First-principles data

## Co3S4 (Fd-3m), +3.6% shear strain between [110] and [001]
DFT-r2SCAN results
N(E) within ~0.4 eV of E<sub>F</sub>: 0.652 states/eV per atom